{"compound": "Zn on Si's site near the interface of amorphous SiO2 on amorphous InGaZnO4", "system": "1.1 Å into the amorphous SiO2 from interface 1, at a site bonded to 4 O", "method": "TASK", "remark": "one site in one model; includes a wider rearrangement of the stack; involves a charge at which the stack's own anions bond to each other; not converged with the cell's size; the same calculation in HSE06 missed its lab check", "(+1/0) charge transition level above the VBM of amorphous InGaZnO4 [eV]": 0.24, "(0/-2) charge transition level above the VBM of amorphous InGaZnO4 [eV]": 0.03}
{"compound": "Sn on Ga's site with added H near the interface of amorphous Al2O3 on amorphous InGaZnO4", "system": "2.5 Å into the amorphous InGaZnO4 from interface 2", "method": "DFT (r2SCAN)", "remark": "one site in one model; one charge is only metastable; includes a wider rearrangement of the stack; the same calculation in HSE06 missed its lab check", "(+2/+1) charge transition level above the VBM of amorphous InGaZnO4 [eV]": 2.87}
{"compound": "H-decorated O vacancy near the interface of amorphous HfO2 on amorphous InGaZnO4", "system": "a-HfO2 side of interface 1, d = 1.1 Å", "method": "hybrid DFT (HSE06)", "remark": "one site in one model; one charge is only metastable; the passivant doesn't stay bonded at the defect; includes a wider rearrangement of the stack; its depth differs with its charge; this method missed its lab check", "(+3/+2) charge transition level above the VBM of amorphous InGaZnO4 [eV]": 6.00}